Simulation summary

formula  space group  theory  remark  result
Y₄PoTe₅  Cm  HSE06 hybrid DFT  -  calculated smallest direct gap 1.73 eV; calculated band gap with SOC 0.58 eV
Sr₃GeO₅  P4/ncc  HSE06 hybrid DFT  -  calculated smallest direct gap 4.63 eV
CsIn₂Al₂Sb₃Te₂  P-4m2  HSE06 hybrid DFT  -  calculated smallest direct gap 1.19 eV; calculated band gap with SOC 0.95 eV
RbErS₂  R-3m  HSE06 hybrid DFT  4f levels left out  calculated smallest direct gap 4.05 eV; calculated band gap with SOC 3.20 eV
sodalite-type Sr₄Al₆O₁₂Se  -  HSE06 hybrid DFT  -  calculated smallest direct gap 4.13 eV; density ρ 3.22 g cm⁻³; energy above the lowest-energy combination of other phases -12 meV per atom
SnB₄O₇  Pmn2₁  HSE06 hybrid DFT  -  calculated smallest direct gap 5.44 eV
ordered Mg₀.₈Cd₀.₂S  I4/m  HSE06+D3  -  calculated smallest direct gap 3.38 eV; calculated band gap with SOC 3.09 eV; density ρ 3.55 g cm⁻³; energy above the lowest-energy combination of other phases 25 meV per atom
HfSeS  P-3m1  HSE06 hybrid DFT  -  calculated smallest direct gap 1.85 eV; calculated band gap with SOC 0.87 eV